We ran PBEsol on Rb2K3LiO2Te (space group Pmm2) and found that its theoretical direct band gap is 1.002 eV.
When ordered Hf1.75Ti0.25N (space group Imm2) is calculated with r2SCAN+SOC, the density of states within about 0.4 eV of the Fermi energy is 0.394 states/eV per atom.
When K2Ca2PAs (space group P4mm) is calculated with MACE-MPA-0+D3(BJ) (machine-learned potential), the elastic stiffness constant C44 is 6.93 GPa, the Hill-averaged Poisson ratio is 0.318, the longitudinal wave velocity of the polycrystalline aggregate is 4.313 km s⁻¹, the v_t (polycrystal) is 2.227 km s⁻¹ and the Debye temperature (elastic) is 238.1 K.
We ran rev-vdW-DF2 on K2CdGeS4 (space group I-4) and found that its cell volume per atom is 26.7 Å^3/atom.